When ScY12C7 in R-3, No. 148 is calculated with DFT-r2SCAN, the DOS(E_F) is 0.43 per eV per atom.
We ran DFT-r2SCAN on Ni2PtZn in P4/mmm and found that its DOS(E_F) is 0.63 per eV per atom.
We ran DFT-r2SCAN on Zr7Mg in Fm-3m, No. 225 and found that its DOS(E_F) is 1.58 per eV per atom.
We ran DFT-r2SCAN on YLa5N5 in C2/m, No. 12 and found that its DOS(E_F) is 0.32 per eV per atom.
When Cr6CaS8 in R-3, No. 148 is calculated with DFT-r2SCAN, the DOS(E_F) is 0.086 per eV per atom.
We ran DFT-r2SCAN on LaAu4Al8Si in P4mm and found that its DOS(E_F) is 0.27 per eV per atom.
We ran DFT-r2SCAN on Al4AgPd3Sr2 in P-4m2, No. 115 and found that its DOS(E_F) is 0.52 per eV per atom.
When AlGaCr in P42/mmc, No. 131 is calculated with DFT-r2SCAN, the DOS(E_F) is 0.48 per eV per atom.
When CaAg4In2Ga in R-3m is calculated with DFT-r2SCAN, the DOS(E_F) is 0.36 per eV per atom.
When PtRhYCa in P4mm, No. 99 is calculated with DFT-r2SCAN, the DOS(E_F) is 0.28 per eV per atom.
When Pt4PdLa in P-6m2, No. 187 is calculated with DFT-r2SCAN, the DOS(E_F) is 0.62 per eV per atom.
We ran r2SCAN+rVV10 on Ti3Te5 in P-1 and found that its DOS(E_F) is 0.48 per eV per atom.
We ran DFT-r2SCAN on Fe3CeB2 in Cmmm, No. 65 and found that its DOS(E_F) is 0.60 per eV per atom.
When Zn5AuPt6 in Immm, No. 71 is calculated with DFT-r2SCAN, the DOS(E_F) is 0.24 per eV per atom.
We ran DFT-r2SCAN on Sn4Ag3MgSr2 in P-4m2, No. 115 and found that its DOS(E_F) is 0.41 per eV per atom.
When Ni7Hf3As4 in C2/m, No. 12 is calculated with DFT-r2SCAN, the DOS(E_F) is 0.44 per eV per atom.
We ran DFT-r2SCAN on ZnPdRhSr2 in Imm2, No. 44 and found that its DOS(E_F) is 0.36 per eV per atom.
When ScRhCuIn in F-43m is calculated with DFT-r2SCAN, the DOS(E_F) is 0.53 per eV per atom.
When La2CaSrTe4 in P2/m, No. 10 is calculated with r2SCAN+rVV10, the DOS(E_F) is 0.47 per eV per atom.
When Pd2SrGe2 in I4/mmm, No. 139 is calculated with DFT-r2SCAN, the DOS(E_F) is 0.53 per eV per atom.
When Au2Pd5Sc in Pbam, No. 55 is calculated with DFT-r2SCAN, the DOS(E_F) is 0.27 per eV per atom.
We ran DFT-r2SCAN on Ni5V3Ti4 in Amm2, No. 38 and found that its DOS(E_F) is 0.99 per eV per atom.
We ran DFT-r2SCAN on ZnFeTi6 in I4/mmm, No. 139 and found that its DOS(E_F) is 1.02 per eV per atom.
When ScSe in Cmcm is calculated with r2SCAN+rVV10, the DOS(E_F) is 0.43 per eV per atom.